NbWS4 (C2/m, no. 12)
functional: PET-OMat-S (machine-learned potential)
remark: doubtful: it includes the strain energy of another functional's geometry
formation enthalpy: -0.9 eV atom⁻¹

ScTiN2 (010) surface (Pmmn, no. 59), film thickness 6.6 Å
functional: AM05
work function Φ: 2.7 eV

YCrO3 (Pnma), (100) surface, 11.2 Å film
functional: GGA-PBE
remark: not the ground state
ionization potential (IP): 4.1 eV

Si4C3Ge (P-43m, no. 215), P_Si defect, 1 out of 32
functional: r²SCAN
DOS near E_F (about ±0.4 eV): 0.051 states/eV per atom

Hf2InC MAX phase (10-10) surface (P63/mmc, no. 194), film thickness 14.4 Å
functional: GGA-PBE
average distance from each atom to its closest neighbor: 2.461 Å
slab thickness between the outermost nuclei: 13.42 Å
shortest interatomic distance d_min: 2.175 Å

TiO2 (P6222, no. 180)
functional: r²SCAN
remark: doubtful: it includes the strain energy of another functional's geometry
formation enthalpy: -3.2 eV atom⁻¹
lab value: TiO2 (phase not stated): formation enthalpy -218 kcal/mol (298 K)

Fe3NiB2 (110) surface (Fmm2, no. 42), film thickness 5.3 Å
functional: LDA
computed band gap: 0.0 eV

Hf2PbSi (100) surface (Pmn21, no. 31), film thickness 5.9 Å
functional: GGA-PBE
computed band gap: 0.0 eV

Sn3Si4 (R3m, no. 160), Al_Si defect (site 1 of 8), 12.5% Al-doped
functional: GGA-PBEsol
DOS near E_F (about ±0.4 eV): 0.220 states/eV per atom

marcasite-type RuSb2 (Pnnm), Ag substituting for Ru, 1 in 8
functional: GGA-PBEsol
remark: doubtful
net spin magnetization integrated over the cell: 0.001 Bohr magnetons
largest single-site spin moment (m_max): 0.000 Bohr magnetons

PbTe (110) surface (Fm-3m, no. 225), film thickness 9.0 Å
functional: LDA
ionization potential (IP): 4.9 eV
lab value: PbTe (Fm-3m): ionisation energy 5 eV (photoemission threshold)

trigonal Te (0001) surface, film thickness 11.9 Å
functional: r²SCAN
CBM depth below vacuum: 5.0 eV
lab value: Te (P3121): electron affinity 4.6 eV